r2SCAN meta-GGA gives the Sc-Al-Ru compound Sc₂AlRu (P4/mmm) a N(E) within ~0.4 eV of EF of 0.453 states/eV per atom, an arithmetic mean of the Voigt and Reuss shear moduli of 65.39 GPa, an E_Hill of 165.2 GPa, a Poisson's ratio νH in the Hill approximation of 0.264, a longitudinal wave velocity of the polycrystalline aggregate of 6.301 km s⁻¹ and a transverse wave speed cT in a polycrystalline solid of 3.571 km s⁻¹.
rSCAN gives the niobium molybdenum tungsten selenide NbMo₂WSe₈ (Pmm2) a N(E) within ~0.4 eV of EF of 0.260 states/eV per atom.
r2SCAN meta-GGA gives a neutral Nb-on-W antisite defect (next to 4 Nb and 4 W) in Nb-W compound NbW₄ (I4/mmm) (25-atom supercell) a N(E) within ~0.4 eV of EF of 0.399 states/eV per atom.
r2SCAN+rVV10 gives a Sb dopant on a Te site (next to 3 Mo) in titanium molybdenum telluride TiMoTe₄ (P6̄m2) (with 25% antimony) a N(E) within ~0.4 eV of EF of 0.707 states/eV per atom.
DFT (PBE) gives a neutral Rb vacancy in RbTl2Bi (I4/mmm) (under -0.8% of biaxial strain in the (001) plane, 32-atom cell) a N(E) within ~0.4 eV of EF of 0.267 states/eV per atom.
DFT (PBE) predicts that a Ge dopant on an Al site in AlCTi₂ MAX phase (with 25% germanium) has a N(E) within ~0.4 eV of EF of 0.380 states/eV per atom.
DFT (PBE) predicts that Au substituting for Pt in C15 CaPt2 (Fd-3m) (6.25% Au) has a N(E) within ~0.4 eV of EF of 0.601 states/eV per atom.
PW91 predicts that YHfZrTi (Cm) has a N(E) within ~0.4 eV of EF of 1.250 states/eV per atom.